DFT results

rev-vdW-DF2 predicts that the band of the skeletal bend at CH bonded to two C and Hf (the lower in wavenumber of 2 such; 2 modes per cell) at the reacting site before the step O-H* + O-Hf(C5H5)(NMe2)2* → (O)2Hf(C5H5)(NMe2)* + HNMe2 (earlier: HfCp(NMe2)3 binds at O-H and loses NMe2 as HNMe2) on amorphous SiO2 with 4.1 OH per nm² (1.5 nm² cell) (remark: not checked against measurements; one small patch, and a learned potential made the glass) has an infrared intensity per cell for polarization perpendicular to the surface of 0.4 km/mol.
rev-vdW-DF2 gives the band of the Si-Se stretch of SeH bonded to Si (mixed with the motion of the slab's own bonds; one mode per cell) at the reacting site after the step H2Se(g) → SeH* + H* (at the two atoms of one dimer (bare Si and bare Si)) on Si(001)-(2×1) surface terminated with chlorine except at the reaction site (2.4 nm² cell) (remark: not checked against measurements; the product may have lower forms) an infrared intensity per cell for polarization perpendicular to the surface of 4.7 km/mol.
PBEsol gives the band of the bend of OH bonded to Hf (mixed with the bend of OH bonded to two Al; one mode per cell) at the reacting site after the step O-HfCl3* + H2O → O-HfCl2(OH)* + HCl (earlier: HfCl4 binds at O-H and loses Cl as HCl) on hydroxylated α-Al2O3(0001) (15.3 bridging OH/nm²) (1.4 nm² cell) (remark: not checked against measurements; the product may have lower forms; less sure, as it couples to atoms that were held; rough, from few k-points) an infrared intensity per cell, sum of the two in-plane polarizations of 3.4 km/mol.
rev-vdW-DF2 predicts that the band of the Ge-H stretch of GeH bonded to three Ge (3 modes per cell) at the reacting site after the step H2S(g) → SH* + H* (at two bonded surface atoms (bare Ge and bare Ge)) on otherwise H-covered Ge(110) (1.4 nm² cell) (remark: not checked against measurements; the product may have lower forms) has an infrared intensity per cell for polarization perpendicular to the surface of 32 km/mol.
rev-vdW-DF2 predicts that the band of the antisymmetric C-H stretch of CH3 bonded to O (2 modes per cell) at the reacting site before the step OMe* + H* → MeOH (earlier: MeOH dissociates at a bond to H) on bare Ru(0001) (1.0 nm² cell) (remark: not checked against measurements) has an infrared intensity per cell for polarization perpendicular to the surface of 0.1 km/mol.
PBEsol gives the band of the skeletal bend at CH2 bonded to C and N (mixed with the antisymmetric Hf-N stretch of N bonded to two C and Hf; skeletal bend at N bonded to two C and Hf; one mode per cell) at the reacting site after the step N-H* + Hf(NEtMe)4 → N-Hf(NEtMe)3* + HNEtMe on AlN(10-10), with one NH2 on each top Al and one H on each top N (0.9 nm² cell) (remark: not checked against measurements; the product may have lower forms) an infrared intensity per cell for polarization perpendicular to the surface of 2.0 km/mol.
r2SCAN+rVV10 gives the band of the Ga-O stretch of OH bonded to Ga (mixed with the antisymmetric Ga-N stretch of NH bonded to three Ga; skeletal bend at NH bonded to three Ga; 6 modes per cell) on GaN(10-10) fully covered with Ga–OH and N–H groups (one adsorbate per top-layer Ga or N) (1.0 nm² cell) (remark: not checked against measurements) an infrared intensity per cell for polarization perpendicular to the surface of 130 km/mol.
rev-vdW-DF2 gives the band of the twist of NH2 bonded to two Si (one mode per cell) at the reacting site after the step N-MoCl4* + NH3 → N-MoCl3(NH2)* + HCl (earlier: MoCl5 binds at N-H and loses Cl as HCl; one surface proton had also moved) on β-Si3N4(0001) with 6.0 NH2 and 6.0 NH per nm² (1.5 nm² cell) (remark: not checked against measurements; the product may have lower forms) an infrared intensity per cell for polarization perpendicular to the surface of 0.9 km/mol.
rev-vdW-DF2 predicts that the band of the antisymmetric Zn-O stretch of O bonded to four Zn (mixed with the skeletal bend at Zn bonded to two F and two O; skeletal bend at Zn bonded to F and three O; 8 modes per cell) on fluorinated wurtzite ZnO(10-10), with 11.9 F per nm² (1.3 nm² cell) (remark: not checked against measurements) has an infrared intensity per cell for polarization perpendicular to the surface of 81 km/mol.
PBEsol gives the band of the bend of OH bonded to two Zr (the lower in wavenumber of 2 such; 2 modes per cell) at the reacting site before the step O-H* + HfCl4 → O-HfCl3* + HCl on hydroxylated monoclinic ZrO2(-111), with 4.5 bridging OH per nm² (1.3 nm² cell) (remark: not checked against measurements; rough, from few k-points) an infrared intensity per cell, sum of the two in-plane polarizations of 220 km/mol.
PBEsol gives the band of the C-H stretch of CH bonded to three Si (2 modes per cell) at the reacting site before the step H* + H* → H2(g) (at two neighbouring atoms of a step's edge (C-H and C-H); with very narrow terraces) on H-covered 4H-SiC(0001) with bilayer steps (2.6 nm² cell) (remark: not checked against measurements) an infrared intensity per cell for polarization perpendicular to the surface of 0.0 km/mol.
rev-vdW-DF2 predicts that the band of the Mo-O stretch of O bonded to two Hf and Mo (one mode per cell) at the reacting site after the step MoO2Cl2 → MoO2Cl* + Cl* on HfO2(-111) (monoclinic, clean surface) (1.3 nm² cell) (remark: not checked against measurements; the product may have lower forms) has an infrared intensity per cell for polarization perpendicular to the surface of 38 km/mol.
rev-vdW-DF2 predicts that the band of the O-H stretch of OH bonded to two In (one mode per cell) at the reacting site before the step O-H* + SiMe3(NMe2) → O-SiMe3* + HNMe2 on hydroxylated bixbyite In2O3(111), with 3.4 bridging OH per nm² (1.8 nm² cell) (remark: not checked against measurements) has an infrared intensity per cell for polarization perpendicular to the surface of 12 km/mol.
r2SCAN+rVV10 gives the band of the Si-H stretch of SiH bonded to Ge and two Si (one mode per cell) at the reacting site after the step GeH4(g) → GeH3* + H* (at the two atoms of one dimer (bare Si and bare Si)) on clean Si0.75Ge0.25(001)-2×1 (2.4 nm² cell) (remark: not checked against measurements; this method's intensities are noisy on Si and Ge, and weak ones by twofold or more; the product may have lower forms) an infrared intensity per cell for polarization perpendicular to the surface of 15 km/mol.